Computed values

DD-PBE0 on HSE06 geometries run on monoclinic zirconium oxide, germanium–strontium complex (Ge_Zr–Sr_Zr), charge -1, spin 1/2, about C1 symmetry, nucleus: Zr with 7 O at 2.07 to 2.21 Å, 2.16 Å from the atom with the most spin (remark: this charge is never the stable one; the isotropic part lacks core polarization) finished: axial ⁹¹Zr hyperfine coupling b (A∥ = a + 2b) = 0.29 MHz
r2SCAN on HSE06 geometries run on HfZrO4 (space group Pc), Sc on Hf's site next to a vacancy of O, polar orthorhombic phase, Hf and Zr in alternate (001) planes, charge +2, spin 1/2, on the O site with 2 Hf and 1 Zr at a mean 2.11 Å, about C1 symmetry, nucleus: Zr with 7 O at 2.09 to 2.22 Å, 2.17 Å from the atom with the most spin (remark: the isotropic part lacks core polarization; in a test radical the isotropic part was over 25% off the all-electron value) finished: axial ⁹¹Zr hyperfine coupling b (A∥ = a + 2b) = 0.52 MHz